Relaxed structures from a DFT study of these cases:
- MoOCl4 adsorbed on Si(100)-(2×1), with one NH2 and one H on each dimer, and every NH2 on the same side of the row
- the reaction N-H* + MoOCl4 → N-MoOCl3* + HCl on Si(100)-(2×1), with one NH2 and one H on each dimer, and every NH2 on the same side of the row
- the reaction MoOCl4 → MoCl4* + O* on Si(100)-(2×1), with one NH2 and one H on each dimer, and every NH2 on the same side of the row
- the reaction Si-H* + MoOCl4 → Si-Cl* + MoHOCl3 on Si(100)-(2×1), with one NH2 and one H on each dimer, and every NH2 on the same side of the row
- the reaction Si-H* + MoOCl4 → Si-(MoOCl4·H)* on Si(100)-(2×1), with one NH2 and one H on each dimer, and every NH2 on the same side of the row
- the reaction Si-H* + MoOCl4 → Si-MoOCl3* + HCl on Si(100)-(2×1), with one NH2 and one H on each dimer, and every NH2 on the same side of the row

They can include metastable forms and reference structures, such as a clean host or a free molecule. Learned potentials proposed many of the starting structures, and made any amorphous part.

A slab (H28N4Si56), relaxed in r2SCAN+rVV10 with the first 32 atoms held:
88
Lattice="10.8715 0 0 0 10.8715 0 0 0 30" pbc="T T F"
H 0.806 0.806 6.005
H 6.239 0.804 6
H 1.912 1.912 6.005
H 7.35 1.914 6
H 3.524 3.524 6.005
H 8.957 3.522 6
H 4.63 4.63 6.005
H 10.068 4.632 6
H 0.804 6.239 6
H 6.242 6.242 6.005
H 7.348 7.348 6.005
H 1.914 7.35 6
H 3.522 8.957 6
H 8.959 8.959 6.005
H 4.632 10.068 6
H 10.066 10.066 6.005
Si 0 0 6.928
Si 5.436 0 6.928
Si 2.718 2.718 6.928
Si 8.154 2.718 6.928
Si 0 5.436 6.928
Si 5.436 5.436 6.928
Si 2.718 8.154 6.928
Si 8.154 8.154 6.928
Si 4.077 1.359 8.287
Si 9.513 1.359 8.287
Si 1.359 4.077 8.287
Si 6.795 4.077 8.287
Si 4.077 6.795 8.287
Si 9.513 6.795 8.287
Si 1.359 9.513 8.287
Si 6.795 9.513 8.287
Si 8.13 0.023 9.643
Si 5.454 2.694 9.643
Si 10.85 2.742 9.645
Si 8.18 5.416 9.642
Si 2.693 5.458 9.645
Si 0.02 8.128 9.642
Si 5.413 8.177 9.643
Si 2.742 10.854 9.644
Si 1.364 1.367 10.923
Si 4.07 4.072 10.923
Si 6.801 6.799 10.917
Si 9.508 9.506 10.917
Si 6.79 1.357 11.079
Si 9.517 4.083 11.082
Si 1.353 6.791 11.083
Si 4.079 9.516 11.079
Si 5.454 5.421 12.22
Si 0.015 10.853 12.22
Si 2.714 2.722 12.263
Si 8.149 8.158 12.25
Si 8.157 2.716 12.466
Si 0.002 5.434 12.497
Si 2.718 8.151 12.468
Si 5.443 10.862 12.485
Si 9.595 1.276 13.68
Si 4.011 1.422 13.728
Si 6.729 4.14 13.724
Si 4.16 6.712 13.682
Si 9.438 6.871 13.736
Si 1.296 9.581 13.726
Si 1.428 4.01 13.769
Si 6.868 9.44 13.754
Si 2.201 0.518 14.932
Si 4.924 3.228 14.927
Si 7.643 5.938 14.943
Si 10.369 8.665 14.944
Si 0.457 2.217 14.959
Si 3.229 4.972 14.962
Si 5.918 7.625 14.955
Si 8.683 10.391 14.956
H 2.575 0.133 16.333
H 5.307 2.856 16.329
H 8.001 5.577 16.351
H 10.732 8.304 16.351
N 10.678 2.655 16.503
N 2.835 5.613 16.525
N 8.432 0.074 16.601
N 5.371 7.877 16.604
H 7.732 0.796 16.722
H 4.698 8.621 16.743
H 3.541 6.228 16.917
H 10.122 1.946 16.968
H 0.361 3.174 17.166
H 2.471 4.999 17.239
H 6.087 7.947 17.316
H 8.291 10.233 17.304

A slab (Cl4H28MoN4OSi56), relaxed in r2SCAN+rVV10 with the first 32 atoms held:
94
Lattice="10.8715 0 0 0 10.8715 0 0 0 30" pbc="T T F"
H 0.806 0.806 6.005
H 6.239 0.804 6
H 1.912 1.912 6.005
H 7.35 1.914 6
H 3.524 3.524 6.005
H 8.957 3.522 6
H 4.63 4.63 6.005
H 10.068 4.632 6
H 0.804 6.239 6
H 6.242 6.242 6.005
H 7.348 7.348 6.005
H 1.914 7.35 6
H 3.522 8.957 6
H 8.959 8.959 6.005
H 4.632 10.068 6
H 10.066 10.066 6.005
Si 0 0 6.928
Si 5.436 0 6.928
Si 2.718 2.718 6.928
Si 8.154 2.718 6.928
Si 0 5.436 6.928
Si 5.436 5.436 6.928
Si 2.718 8.154 6.928
Si 8.154 8.154 6.928
Si 4.077 1.359 8.287
Si 9.513 1.359 8.287
Si 1.359 4.077 8.287
Si 6.795 4.077 8.287
Si 4.077 6.795 8.287
Si 9.513 6.795 8.287
Si 1.359 9.513 8.287
Si 6.795 9.513 8.287
Si 8.13 0.018 9.645
Si 5.458 2.687 9.645
Si 10.86 2.739 9.645
Si 8.188 5.41 9.64
Si 2.689 5.457 9.642
Si 0.014 8.132 9.648
Si 5.411 8.185 9.635
Si 2.736 10.862 9.649
Si 1.361 1.368 10.948
Si 4.06 4.062 10.912
Si 6.812 6.814 10.893
Si 9.505 9.513 10.933
Si 6.794 1.347 11.086
Si 9.531 4.076 11.079
Si 1.348 6.787 11.082
Si 4.078 9.522 11.074
Si 5.452 5.435 12.162
Si 2.721 2.727 12.291
Si 8.148 8.149 12.259
Si 10.869 10.867 12.25
Si 8.184 2.699 12.457
Si 0.005 5.429 12.507
Si 2.701 8.169 12.451
Si 5.44 10.855 12.497
Si 6.748 4.159 13.63
Si 4.173 6.738 13.625
Si 9.585 1.274 13.743
Si 9.44 6.868 13.745
Si 1.28 9.578 13.732
Si 4.005 1.4 13.759
Si 1.397 3.98 13.807
Si 6.858 9.42 13.767
Si 3.298 4.929 14.824
Si 5.013 3.21 14.878
Si 7.643 5.906 14.928
Si 2.211 0.476 14.981
Si 5.917 7.588 14.96
Si 10.347 8.677 14.954
Si 8.609 10.4 15.006
Si 0.47 2.157 15.058
H 2.601 0.018 16.346
O 5.749 2.908 16.329
H 7.974 5.495 16.327
H 10.754 8.276 16.34
N 8.036 0.053 16.524
N 3.065 5.61 16.575
N 5.31 7.747 16.612
N 10.794 2.389 16.661
H 2.191 6.12 16.684
H 3.841 6.266 16.796
H 4.809 8.602 16.833
H 9.884 2.766 16.889
H 7.318 10.445 17.043
H 8.508 0.738 17.099
H 3.068 4.821 17.253
H 0.576 2.484 17.425
H 5.98 7.573 17.353
Cl 3.115 2.725 17.715
Mo 5.544 2.756 18.162
Cl 7.881 2.844 18.519
Cl 5.366 0.664 19.056
Cl 5.268 4.77 19.216

A slab (Cl4H28MoN4OSi56, net moment 2 μB), relaxed in r2SCAN+rVV10 with the first 32 atoms held:
94
Lattice="10.8715 0 0 0 10.8715 0 0 0 30" pbc="T T F"
H 0.806 0.806 6.005
H 6.239 0.804 6
H 1.912 1.912 6.005
H 7.35 1.914 6
H 3.524 3.524 6.005
H 8.957 3.522 6
H 4.63 4.63 6.005
H 10.068 4.632 6
H 0.804 6.239 6
H 6.242 6.242 6.005
H 7.348 7.348 6.005
H 1.914 7.35 6
H 3.522 8.957 6
H 8.959 8.959 6.005
H 4.632 10.068 6
H 10.066 10.066 6.005
Si 0 0 6.928
Si 5.436 0 6.928
Si 2.718 2.718 6.928
Si 8.154 2.718 6.928
Si 0 5.436 6.928
Si 5.436 5.436 6.928
Si 2.718 8.154 6.928
Si 8.154 8.154 6.928
Si 4.077 1.359 8.287
Si 9.513 1.359 8.287
Si 1.359 4.077 8.287
Si 6.795 4.077 8.287
Si 4.077 6.795 8.287
Si 9.513 6.795 8.287
Si 1.359 9.513 8.287
Si 6.795 9.513 8.287
Si 8.129 0.019 9.645
Si 5.457 2.687 9.646
Si 10.86 2.739 9.645
Si 8.188 5.411 9.64
Si 2.689 5.457 9.642
Si 0.015 8.131 9.648
Si 5.411 8.185 9.636
Si 2.737 10.862 9.649
Si 1.363 1.369 10.948
Si 4.059 4.061 10.915
Si 6.812 6.814 10.892
Si 9.505 9.512 10.931
Si 6.793 1.348 11.086
Si 9.531 4.075 11.079
Si 1.348 6.786 11.082
Si 4.078 9.524 11.074
Si 5.453 5.434 12.162
Si 10.87 10.865 12.245
Si 2.721 2.727 12.296
Si 8.148 8.15 12.259
Si 2.701 8.17 12.448
Si 8.183 2.7 12.456
Si 0.005 5.427 12.508
Si 5.438 10.858 12.5
Si 6.747 4.158 13.632
Si 4.172 6.74 13.624
Si 9.585 1.27 13.736
Si 9.44 6.867 13.743
Si 1.281 9.579 13.727
Si 4.004 1.403 13.769
Si 1.394 3.98 13.814
Si 6.857 9.422 13.766
Si 3.297 4.932 14.825
Si 5.012 3.217 14.889
Si 7.642 5.907 14.927
Si 10.35 8.674 14.949
Si 2.207 0.474 14.984
Si 5.917 7.59 14.958
Si 8.614 10.395 15.003
Si 0.463 2.152 15.058
H 2.592 0.003 16.345
O 5.758 2.932 16.339
H 7.976 5.497 16.326
H 10.757 8.276 16.335
N 8.059 0.031 16.531
N 3.073 5.622 16.575
N 5.306 7.753 16.61
N 10.761 2.375 16.656
H 2.2 6.136 16.685
H 3.852 6.278 16.79
H 4.791 8.604 16.816
H 9.847 2.754 16.865
H 7.267 10.501 17.007
H 8.551 0.688 17.121
H 3.073 4.836 17.252
H 5.986 7.615 17.35
H 0.533 2.491 17.426
Cl 3.08 2.712 17.646
Mo 5.506 2.697 18.165
Cl 7.827 2.752 18.599
Cl 5.283 0.529 18.873
Cl 5.176 4.652 19.31

A slab (Cl3H27MoN4OSi56, net moment 1 μB), relaxed in r2SCAN+rVV10 with the first 32 atoms held:
92
Lattice="10.8715 0 0 0 10.8715 0 0 0 30" pbc="T T F"
H 0.806 0.806 6.005
H 6.239 0.804 6
H 1.912 1.912 6.005
H 7.35 1.914 6
H 3.524 3.524 6.005
H 8.957 3.522 6
H 4.63 4.63 6.005
H 10.068 4.632 6
H 0.804 6.239 6
H 6.242 6.242 6.005
H 7.348 7.348 6.005
H 1.914 7.35 6
H 3.522 8.957 6
H 8.959 8.959 6.005
H 4.632 10.068 6
H 10.066 10.066 6.005
Si 0 0 6.928
Si 5.436 0 6.928
Si 2.718 2.718 6.928
Si 8.154 2.718 6.928
Si 0 5.436 6.928
Si 5.436 5.436 6.928
Si 2.718 8.154 6.928
Si 8.154 8.154 6.928
Si 4.077 1.359 8.287
Si 9.513 1.359 8.287
Si 1.359 4.077 8.287
Si 6.795 4.077 8.287
Si 4.077 6.795 8.287
Si 9.513 6.795 8.287
Si 1.359 9.513 8.287
Si 6.795 9.513 8.287
Si 10.85 2.738 9.65
Si 8.18 5.409 9.644
Si 0.019 8.13 9.647
Si 5.415 8.184 9.643
Si 2.736 10.859 9.648
Si 8.129 0.025 9.651
Si 5.456 2.695 9.651
Si 2.695 5.451 9.65
Si 1.358 1.367 10.937
Si 4.071 4.07 10.931
Si 6.798 6.799 10.903
Si 9.509 9.515 10.923
Si 6.802 1.366 11.092
Si 9.505 4.058 11.084
Si 1.351 6.781 11.078
Si 4.09 9.533 11.074
Si 5.457 5.431 12.22
Si 8.153 8.148 12.243
Si 10.858 0.006 12.253
Si 2.72 2.713 12.28
Si 2.73 8.16 12.449
Si 5.446 0.018 12.517
Si 8.155 2.708 12.531
Si 10.867 5.401 12.496
Si 6.699 4.15 13.741
Si 4.156 6.73 13.661
Si 9.432 6.838 13.718
Si 6.872 9.434 13.738
Si 1.314 9.583 13.689
Si 9.572 1.253 13.782
Si 4.025 1.452 13.785
Si 1.416 3.984 13.762
Si 10.453 8.582 14.911
Si 2.249 0.456 14.972
Si 4.898 3.294 15.004
Si 3.199 5.01 14.981
Si 7.639 5.933 14.964
Si 5.934 7.627 15.004
Si 0.517 2.13 15.07
Si 8.724 10.218 15.05
H 10.841 8.206 16.303
H 2.612 10.829 16.328
Cl 7.643 2.481 16.448
H 8.019 5.589 16.365
N 2.761 5.717 16.485
N 5.424 7.969 16.617
N 0.044 2.416 16.678
N 8.37 10.247 16.718
H 3.355 6.477 16.802
H 5.057 8.885 16.846
H 9.99 2.73 16.93
H 7.644 10.823 17.127
H 2.556 5.091 17.254
H 0.716 2.487 17.426
Mo 5.509 2.82 17.437
H 5.993 7.628 17.38
H 9.108 10.066 17.382
Cl 3.171 2.549 17.693
O 5.739 4.303 18.154
Cl 5.769 0.722 18.489

A slab (H28N4Si56), relaxed in r2SCAN+rVV10 with the first 32 atoms held:
88
Lattice="10.8715 0 0 0 10.8715 0 0 0 30" pbc="T T F"
H 0.806 0.806 6.005
H 6.239 0.804 6
H 1.912 1.912 6.005
H 7.35 1.914 6
H 3.524 3.524 6.005
H 8.957 3.522 6
H 4.63 4.63 6.005
H 10.068 4.632 6
H 0.804 6.239 6
H 6.242 6.242 6.005
H 7.348 7.348 6.005
H 1.914 7.35 6
H 3.522 8.957 6
H 8.959 8.959 6.005
H 4.632 10.068 6
H 10.066 10.066 6.005
Si 0 0 6.928
Si 5.436 0 6.928
Si 2.718 2.718 6.928
Si 8.154 2.718 6.928
Si 0 5.436 6.928
Si 5.436 5.436 6.928
Si 2.718 8.154 6.928
Si 8.154 8.154 6.928
Si 4.077 1.359 8.287
Si 9.513 1.359 8.287
Si 1.359 4.077 8.287
Si 6.795 4.077 8.287
Si 4.077 6.795 8.287
Si 9.513 6.795 8.287
Si 1.359 9.513 8.287
Si 6.795 9.513 8.287
Si 8.13 0.023 9.644
Si 5.455 2.697 9.644
Si 10.849 2.741 9.644
Si 8.178 5.413 9.642
Si 2.694 5.458 9.645
Si 0.024 8.128 9.642
Si 5.413 8.177 9.643
Si 2.74 10.852 9.643
Si 1.361 1.364 10.923
Si 4.073 4.075 10.925
Si 6.796 6.794 10.916
Si 9.513 9.51 10.915
Si 6.792 1.362 11.081
Si 9.516 4.079 11.081
Si 1.356 6.791 11.084
Si 4.076 9.514 11.078
Si 5.442 5.432 12.233
Si 8.161 8.146 12.234
Si 0.008 10.862 12.23
Si 2.712 2.723 12.253
Si 8.157 2.719 12.475
Si 0.009 5.423 12.49
Si 2.724 8.147 12.473
Si 5.436 10.87 12.479
Si 9.586 1.278 13.707
Si 4.007 1.431 13.73
Si 6.727 4.149 13.727
Si 4.166 6.728 13.716
Si 9.446 6.862 13.725
Si 6.878 9.441 13.715
Si 1.289 9.573 13.721
Si 1.436 4.004 13.763
Si 2.21 0.499 14.934
Si 4.935 3.223 14.943
Si 7.644 5.949 14.94
Si 10.354 8.669 14.928
Si 0.484 2.187 14.967
Si 3.253 4.952 14.968
Si 5.948 7.674 14.964
Si 8.639 10.393 14.958
H 2.579 0.127 16.34
H 5.301 2.858 16.348
H 8.021 5.569 16.34
H 10.736 8.292 16.328
N 8.116 0.06 16.519
N 10.82 2.421 16.617
N 3.017 5.471 16.621
N 5.627 8.2 16.597
H 5.117 9.07 16.679
H 10.084 3.1 16.762
H 2.368 6.233 16.771
H 8.785 0.601 17.054
H 7.649 10.253 17.106
H 5.189 7.509 17.195
H 0.661 2.55 17.323
H 2.855 4.755 17.315

A slab (ClH27N4Si56), relaxed in r2SCAN+rVV10 with the first 32 atoms held:
88
Lattice="10.8715 0 0 0 10.8715 0 0 0 30" pbc="T T F"
H 0.806 0.806 6.005
H 6.239 0.804 6
H 1.912 1.912 6.005
H 7.35 1.914 6
H 3.524 3.524 6.005
H 8.957 3.522 6
H 4.63 4.63 6.005
H 10.068 4.632 6
H 0.804 6.239 6
H 6.242 6.242 6.005
H 7.348 7.348 6.005
H 1.914 7.35 6
H 3.522 8.957 6
H 8.959 8.959 6.005
H 4.632 10.068 6
H 10.066 10.066 6.005
Si 0 0 6.928
Si 5.436 0 6.928
Si 2.718 2.718 6.928
Si 8.154 2.718 6.928
Si 0 5.436 6.928
Si 5.436 5.436 6.928
Si 2.718 8.154 6.928
Si 8.154 8.154 6.928
Si 4.077 1.359 8.287
Si 9.513 1.359 8.287
Si 1.359 4.077 8.287
Si 6.795 4.077 8.287
Si 4.077 6.795 8.287
Si 9.513 6.795 8.287
Si 1.359 9.513 8.287
Si 6.795 9.513 8.287
Si 8.131 0.022 9.642
Si 5.455 2.697 9.643
Si 10.851 2.741 9.644
Si 8.179 5.412 9.643
Si 2.693 5.461 9.644
Si 0.022 8.13 9.642
Si 5.413 8.175 9.644
Si 2.739 10.853 9.644
Si 1.36 1.363 10.927
Si 4.071 4.076 10.921
Si 6.797 6.793 10.918
Si 9.513 9.511 10.918
Si 6.794 1.359 11.076
Si 9.521 4.081 11.081
Si 1.355 6.794 11.083
Si 4.073 9.511 11.078
Si 5.436 5.431 12.235
Si 8.16 8.147 12.237
Si 0.004 10.865 12.236
Si 2.711 2.731 12.253
Si 8.169 2.707 12.467
Si 0.01 5.431 12.492
Si 2.715 8.153 12.48
Si 5.441 10.862 12.471
Si 9.579 1.267 13.721
Si 4 1.41 13.714
Si 6.754 4.151 13.708
Si 4.15 6.723 13.717
Si 9.442 6.864 13.729
Si 6.866 9.429 13.717
Si 1.285 9.584 13.733
Si 1.427 4.004 13.767
Si 4.937 3.226 14.873
Si 7.635 5.957 14.936
Si 10.354 8.668 14.946
Si 2.211 0.506 14.951
Si 0.479 2.189 14.973
Si 3.245 4.944 14.974
Si 5.909 7.672 14.964
Si 8.627 10.362 14.973
H 2.592 0.136 16.348
H 8.016 5.562 16.329
H 10.734 8.288 16.344
N 5.37 8.208 16.515
N 10.822 2.435 16.617
N 8.096 10.684 16.601
H 7.259 0.379 16.684
N 3.07 5.362 16.654
H 9.983 2.983 16.752
Cl 5.437 2.702 16.863
H 2.296 5.942 16.945
H 4.833 7.553 17.069
H 6.027 8.722 17.088
H 8.802 0.19 17.223
H 0.645 2.716 17.295
H 3.261 4.647 17.342

A slab (Cl4H28MoN4OSi56), relaxed in r2SCAN+rVV10 with the first 32 atoms held:
94
Lattice="10.8715 0 0 0 10.8715 0 0 0 30" pbc="T T F"
H 0.806 0.806 6.006
H 6.239 0.804 6
H 1.912 1.912 6.006
H 7.35 1.914 6
H 3.524 3.524 6.006
H 8.957 3.522 6
H 4.63 4.63 6.006
H 10.068 4.632 6
H 0.804 6.239 6
H 6.242 6.242 6.006
H 7.348 7.348 6.006
H 1.914 7.35 6
H 3.522 8.957 6
H 8.959 8.959 6.006
H 4.632 10.068 6
H 10.066 10.066 6.006
Si 0 0 6.928
Si 5.436 0 6.928
Si 2.718 2.718 6.928
Si 8.154 2.718 6.928
Si 0 5.436 6.928
Si 5.436 5.436 6.928
Si 2.718 8.154 6.928
Si 8.154 8.154 6.928
Si 4.077 1.359 8.287
Si 9.513 1.359 8.287
Si 1.359 4.077 8.287
Si 6.795 4.077 8.287
Si 4.077 6.795 8.287
Si 9.513 6.795 8.287
Si 1.359 9.513 8.287
Si 6.795 9.513 8.287
Si 8.133 0.024 9.643
Si 5.463 2.705 9.645
Si 10.856 2.737 9.643
Si 8.152 5.42 9.646
Si 2.697 5.462 9.647
Si 0.029 8.137 9.641
Si 5.415 8.164 9.648
Si 2.739 10.844 9.638
Si 1.368 1.352 10.923
Si 4.095 4.098 10.928
Si 9.523 9.52 10.916
Si 6.766 6.777 10.961
Si 6.797 1.362 11.078
Si 9.499 4.079 11.052
Si 1.368 6.808 11.082
Si 4.069 9.501 11.067
Si 2.775 2.693 12.216
Si 8.174 8.141 12.216
Si 0.004 0.007 12.254
Si 5.388 5.445 12.336
Si 10.848 5.445 12.431
Si 5.444 10.842 12.445
Si 8.166 2.721 12.469
Si 2.717 8.17 12.501
Si 1.386 3.956 13.595
Si 9.588 1.3 13.744
Si 4.025 1.373 13.716
Si 6.752 4.138 13.744
Si 9.447 6.868 13.724
Si 6.899 9.439 13.676
Si 1.28 9.596 13.749
Si 4.133 6.81 13.849
Si 2.931 5.088 14.923
Si 10.348 8.671 14.949
Si 2.21 0.516 14.959
Si 0.51 2.242 14.958
Si 5.168 2.957 15.025
Si 7.67 5.94 14.957
Si 6.033 7.711 15.017
Si 8.643 10.392 14.971
O 4.027 4.043 15.544
H 5.767 2.348 16.249
H 1.474 6.432 16.213
H 8.072 5.573 16.349
H 10.717 8.278 16.345
H 2.589 0.158 16.358
N 1.909 5.521 16.404
N 0.129 2.889 16.535
H 1.169 4.799 16.46
N 8.288 0.006 16.595
N 5.982 8.349 16.625
H 7.771 0.867 16.718
H 5.396 9.167 16.752
H 10.095 2.645 16.917
H 7.878 10.16 17.183
H 0.836 2.739 17.254
H 5.75 7.692 17.363
Cl 2.93 7.969 17.644
Cl 5.114 5.559 18.311
Mo 2.857 5.672 18.26
Cl 2.778 3.317 18.516
Cl 1.489 6.039 19.964

A slab (H28N4Si56), relaxed in r2SCAN+rVV10 with the first 32 atoms held:
88
Lattice="10.8715 0 0 0 10.8715 0 0 0 30" pbc="T T F"
H 0.806 0.806 6.006
H 6.239 0.804 6
H 1.912 1.912 6.006
H 7.35 1.914 6
H 3.524 3.524 6.006
H 8.957 3.522 6
H 4.63 4.63 6.006
H 10.068 4.632 6
H 0.804 6.239 6
H 6.242 6.242 6.006
H 7.348 7.348 6.006
H 1.914 7.35 6
H 3.522 8.957 6
H 8.959 8.959 6.006
H 4.632 10.068 6
H 10.066 10.066 6.006
Si 0 0 6.928
Si 5.436 0 6.928
Si 2.718 2.718 6.928
Si 8.154 2.718 6.928
Si 0 5.436 6.928
Si 5.436 5.436 6.928
Si 2.718 8.154 6.928
Si 8.154 8.154 6.928
Si 4.077 1.359 8.287
Si 9.513 1.359 8.287
Si 1.359 4.077 8.287
Si 6.795 4.077 8.287
Si 4.077 6.795 8.287
Si 9.513 6.795 8.287
Si 1.359 9.513 8.287
Si 6.795 9.513 8.287
Si 8.131 0.024 9.644
Si 5.458 2.696 9.643
Si 10.849 2.741 9.644
Si 8.176 5.414 9.643
Si 2.695 5.459 9.644
Si 0.023 8.131 9.643
Si 5.413 8.177 9.644
Si 2.74 10.85 9.643
Si 1.36 1.36 10.92
Si 4.077 4.077 10.92
Si 6.795 6.796 10.919
Si 9.513 9.513 10.919
Si 6.794 1.359 11.082
Si 9.512 4.078 11.082
Si 1.358 6.795 11.082
Si 4.076 9.513 11.082
Si 2.722 2.716 12.238
Si 5.44 5.433 12.237
Si 8.157 8.152 12.237
Si 0.005 10.869 12.237
Si 8.159 2.712 12.48
Si 0.006 5.43 12.481
Si 2.723 8.148 12.481
Si 5.441 10.865 12.481
Si 9.605 1.296 13.726
Si 4.007 1.427 13.725
Si 1.452 4.014 13.73
Si 6.726 4.146 13.724
Si 4.17 6.731 13.727
Si 9.443 6.864 13.724
Si 6.887 9.449 13.729
Si 1.29 9.581 13.725
Si 2.208 0.507 14.938
Si 4.928 3.224 14.937
Si 7.645 5.943 14.938
Si 10.362 8.661 14.937
Si 0.52 2.238 14.97
Si 3.243 4.956 14.97
Si 5.958 7.673 14.97
Si 8.677 10.393 14.969
H 2.588 0.128 16.337
H 5.307 2.847 16.337
H 8.025 5.565 16.337
H 10.741 8.283 16.337
N 8.373 0.018 16.613
N 0.205 2.735 16.61
N 2.948 5.445 16.618
N 5.648 8.169 16.613
H 7.866 0.886 16.73
H 10.585 3.613 16.721
H 2.44 6.311 16.746
H 5.15 9.043 16.726
H 10.648 2.04 17.21
H 2.556 4.738 17.228
H 5.225 7.47 17.213
H 7.967 10.187 17.221

A slab (Cl4H28MoN4OSi56, net moment 2 μB), relaxed in r2SCAN+rVV10 with the first 32 atoms held:
94
Lattice="10.8715 0 0 0 10.8715 0 0 0 30" pbc="T T F"
H 0.806 0.806 6.005
H 6.239 0.804 6
H 1.912 1.912 6.005
H 7.35 1.914 6
H 3.524 3.524 6.005
H 8.957 3.522 6
H 4.63 4.63 6.005
H 10.068 4.632 6
H 0.804 6.239 6
H 6.242 6.242 6.005
H 7.348 7.348 6.005
H 1.914 7.35 6
H 3.522 8.957 6
H 8.959 8.959 6.005
H 4.632 10.068 6
H 10.066 10.066 6.005
Si 0 0 6.928
Si 5.436 0 6.928
Si 2.718 2.718 6.928
Si 8.154 2.718 6.928
Si 0 5.436 6.928
Si 5.436 5.436 6.928
Si 2.718 8.154 6.928
Si 8.154 8.154 6.928
Si 4.077 1.359 8.287
Si 9.513 1.359 8.287
Si 1.359 4.077 8.287
Si 6.795 4.077 8.287
Si 4.077 6.795 8.287
Si 9.513 6.795 8.287
Si 1.359 9.513 8.287
Si 6.795 9.513 8.287
Si 8.133 0.025 9.641
Si 5.454 2.705 9.648
Si 10.856 2.738 9.646
Si 8.161 5.419 9.643
Si 2.696 5.46 9.648
Si 0.029 8.129 9.639
Si 5.416 8.164 9.645
Si 2.739 10.853 9.642
Si 1.374 1.367 10.935
Si 4.078 4.089 10.938
Si 6.777 6.78 10.948
Si 9.521 9.512 10.906
Si 6.795 1.365 11.072
Si 9.505 4.082 11.06
Si 1.362 6.796 11.085
Si 4.07 9.501 11.062
Si 8.167 8.148 12.219
Si 0.013 10.861 12.23
Si 2.742 2.724 12.268
Si 5.414 5.43 12.305
Si 5.445 10.844 12.438
Si 8.163 2.723 12.465
Si 10.851 5.439 12.459
Si 2.722 8.157 12.487
Si 9.6 1.29 13.695
Si 4.026 1.371 13.706
Si 1.384 4.002 13.706
Si 9.436 6.871 13.724
Si 6.898 9.452 13.685
Si 1.288 9.584 13.735
Si 6.753 4.14 13.753
Si 4.169 6.79 13.791
Si 2.209 0.513 14.934
Si 10.346 8.674 14.937
Si 0.476 2.217 14.969
Si 5.158 2.952 15.02
Si 2.982 5.148 14.987
Si 7.661 5.95 14.968
Si 6.015 7.716 15
Si 8.661 10.408 14.951
O 3.996 3.999 15.567
H 5.774 2.336 16.234
H 1.844 6.807 16.166
H 2.592 0.154 16.334
H 10.705 8.288 16.338
H 8.06 5.589 16.362
N 2.157 5.868 16.421
N 10.753 2.663 16.531
N 8.351 0.075 16.577
H 1.298 5.348 16.608
N 5.871 8.342 16.608
H 7.779 0.906 16.669
H 5.306 9.171 16.739
H 10.131 1.991 16.967
H 0.516 3.033 17.227
H 8 10.24 17.213
H 5.695 7.691 17.362
Cl 2.528 8.423 17.996
Cl 4.95 5.414 18.098
Mo 2.915 6.264 18.594
Cl 1.222 4.837 19.112
Cl 3.439 6.756 20.767
